SrNbSi2O7 (C2)
functional: r2SCAN
electric field gradient Vzz at Sr: 10.3 ×10²¹ V/m²
ηQ(Sr): 0.84
unsigned quadrupole coupling constant (QCC) of Sr: 76.0 MHz
highest-frequency Sr NQR line: 11.9 MHz
electric field gradient Vzz at Nb: 4.93 ×10²¹ V/m²
ηQ(Nb): 0.07

Sr6Ge2ON (Fm-3m)
functional: r²SCAN+rVV10
electric field gradient Vzz at Sr: -15.0 ×10²¹ V/m²
ηQ(Sr): 0.00
unsigned quadrupole coupling constant (QCC) of Sr: 111 MHz
highest-frequency Sr NQR line: 18.5 MHz
electric field gradient Vzz at Ge: 0.00 ×10²¹ V/m²
electric field gradient Vzz at O: 0.00 ×10²¹ V/m²

Rb3SiS3 (C2/m)
functional: r²SCAN+rVV10
electric field gradient Vzz at Si: -2.43 ×10²¹ V/m²
ηQ(Si): 0.01

La2AgAuGe2 (P-6m2)
functional: r2SCAN
electric field gradient Vzz at La: -0.21 ×10²¹ V/m²
ηQ(La): 0.00
unsigned quadrupole coupling constant (QCC) of La: 1.05 MHz
highest-frequency La NQR line: 0.226 MHz
electric field gradient Vzz at Ag: 19.8 ×10²¹ V/m²
ηQ(Ag): 0.00